Calculated properties

Formula; Symmetry; System; Theory; Remark; Result
Si dangling bond (backed by three O) with added SH near the interface of SiO2 on Si0.75Ge0.25(001) strained to Si; -; 3.6 Å into the amorphous SiO2 from interface 2; DFT-r2SCAN; "one site in one model; the site was built around H, so may be tight; a lower structure may be missing; its depth differs with its charge; not checked against measurements"; "SH-radical binding energy (bound if >0), q = 0 before and after binding 4.07 eV; binding energy of SH (positive for bound) referenced to the free SH radical, EF at the valence-band maximum of Si0.75Ge0.25 4.07 eV; energy to remove the bound SH as a free radical, with EF at mid-gap of Si0.75Ge0.25 4.07 eV; binding energy relative to the gas-phase SH radical (positive when bound), Fermi energy at the CBM of Si0.75Ge0.25 4.07 eV"
Ge4Se3S; P-1; Ir on Ge's site, an ordered alloy, on the 2i site with 1 S + 2 Se neighbours at a mean 2.53 Å; G0W0@r2SCAN + r2SCAN+rVV10 relaxation energies; "spin-orbit coupling matters here, and is left out; less sure for a partly filled d or f shell; a charge may not be stable; not converged with the cell's size; not checked against measurements"; "ε(0/+) − Ev 0.69 eV; acceptor ionization energy (−/0) 0.80 eV; ε(2−/−) − Ev 1.24 eV; ε(3−/2−) − Ev 1.26 eV"
zinc-blende ZnSe; F-43m; In on Zn's site, charge +1, atom: Se with 3 Zn at 2.49 Å and 1 In at 2.59 Å, 2.6 Å from the defect; DFT-r2SCAN; -; "ground-state Bader charge of Se -0.79 e; Se Bader charge variation ΔQ with respect to the perfect lattice 0.01 e"
amorphous In-Ga-Zn-O (In:Ga:Zn = 1:3:2); -; O atom (of those within 4 Å) whose 1s level changes most at an O vacancy (charge +2); LAK with a full core hole on r2SCAN geometries; "such values missed their lab check; a learned potential made the glass; some sites include a lasting rearrangement of the glass"; "center of gravity of the O K-edge absorption spectrum between 528 and 548 eV (broadened by 1 eV, calibrated against the measured peak of ZnO, highest of 33 sites) 539.06 eV; O K-edge centroid scatter (1σ, 33 sites) 0.24 eV; O K-edge XAS centroid (528–548 eV, 1 eV broadening, calibrated to the measured ZnO peak), averaged over the 5 sites bonded to 1 In and 2 Ga 538.49 eV; centre of gravity of the oxygen K-edge absorption spectrum over 528–548 eV, with 1 eV broadening and calibration to the measured peak of ZnO, averaged across the 6 sites with 1 In, 2 Ga and 1 Zn as bonded neighbours 538.50 eV"
β-phase Si3N4 (0001) surface functionalized with fluorine at 6.0 atoms/nm² and NH at 6.0 groups/nm²; -; "etch step (*N)2SiF2 + HF(g) + HF(g) → (*N)SiF3 + *NH + HF(g) (HF breaking the Si-N back bond, with a second HF as the proton's relay; once the site has reacted with 1 HF; the site also has a dative bond to *NH2), 1.50 nm² cell"; transition-state theory on HSE06-D3(BJ)//r2SCAN+rVV10; "r2SCAN+rVV10 missed its lab check on barriers; a higher saddle may lie on the way; a lower path may exist"; "log10 k (k in s⁻¹, reaction from the adsorbed state, 25 °C) -15.8; log10 k (k in s⁻¹, reaction from the adsorbed state, 250 °C) -4.0; log10 k (k in s⁻¹, reaction from the adsorbed state, 600 °C) 2.3"
single Ag adatom on Ag(111) at +1.5% biaxial strain; -; -; r2SCAN+rVV10; -; "shortest distance to an Ag atom at the most stable adsorption site 2.71 angstrom; zad − z_top(clean) at the lowest-energy site 2.07 angstrom; q_Bader at the most stable adsorption site 0.00 e; Hirshfeld spin moment (absolute value) of the adsorbed atom at its global-minimum adsorption site 0.00 μB; energy cost of moving from the fcc to the hcp hollow 0.007 eV"
the reaction SiF2I* → SiFI* + F* on Si/Ti-terminated Ti5Si3(0001); -; -; harmonic transition-state theory on RPBE//rev-vdW-DF2; "the program warned about an electronic state; the barrier may be too low, as DFT didn't follow the whole path"; "base-10 logarithm of the forward reaction rate constant in s⁻¹ at 200 °C 8.0; base-10 logarithm of the forward reaction rate constant in s⁻¹ at 300 °C 8.8; base-10 logarithm of the forward reaction rate constant in s⁻¹ at 400 °C 9.5; log10 of the site-normalized backward rate constant in s⁻¹ at unit coverages, 300 °C 2.1"
a Si dangling bond (backed by two N and one O) with added O near the interface of Si4O5N2 on Si(001); -; 4.1 Å into the amorphous Si4O5N2 from interface 1; HISS; "one site in one model; a lower structure may be missing; the passivant also bonds to other atoms; its rebonding leaves an atom further out short of a bond; the same calculation in HSE06 missed its lab check"; "Fermi energy relative to the Si VBM at which charge states +1 and 0 are equally stable 0.33 eV; Fermi energy relative to the Si VBM at which charge states 0 and -1 are equally stable 1.30 eV"
the aqueous oxidation of the Si-H bond of SiH(SiH3)2-H (a cluster model of silicon) by HOCl; -; 3 further explicit waters, etchant at 1 mol/L, one-step oxidation; B3LYP-D4/C-PCM; "this method missed its lab check; only the oxidant's O transfer was searched, and its Cl transfer may be much faster"; ΔG at 25 °C from the lower to the upper of the two points defining the ωB97M-V barrier 112.3 kJ mol⁻¹
hydroxylated (0001) surface of hexagonal La2O3 with 10.0 OH groups per nm²; -; "Zr atom (in C6H17N2OZr; bonded to 2 N and O, and to 2 O of the surface) of the adsorbed product of the step O-Zr(NEtMe)3* + H2O → O-Zr(NEtMe)2(OH)* + HNEtMe (earlier: Zr(NEtMe)4 binds at O-H and loses NEtMe as HNEtMe), coverage 0.83 per nm²"; PBEsol ΔSCF on r2SCAN+rVV10 geometries; "not checked against measurements; one of several forms of this termination; the surface is metastable, as it has a lower form; the product may have lower forms; a little less sure, as it converged slowly; less sure for a transition metal in a compound"; core-level Zr 3d5/2 binding-energy shift (relative to Zr bonded to 4 N in gaseous Zr(NEtMe)4) -0.79 eV
N6Ta5; P63/mcm; iridium atom occupying a tantalum lattice site, the lowest of the inequivalent sites; PBEsol on r2SCAN geometries; not checked against measurements; dissolution energy of Ir with elemental bulk Ir and Ta as reference states 4.64 eV
amorphous indium gallium oxide with an atomic In:Ga ratio of 3:1; -; "O atom (bonded to 3 In; 2.05 Å from the defect) at interstitial H (charge +1; as a hydroxyl; nearest metals In at 2.4 Å, In at 2.6 Å, Ga at 2.8 Å, In at 2.8 Å and In at 3.0 Å)"; DFT-r2SCAN; "not checked against measurements; a learned potential made the glass; includes a lasting rearrangement of the glass; without the cell's charged background, about 0.2 eV higher per unit of positive charge; with the core hole its sign may differ"; "initial-state O 1s core-level shift (CLS) from the mean O binding energy in the defect-free film -0.09 eV; initial-state contribution to the O 1s binding energy shift, referenced to the same atom with no defect present 0.08 eV"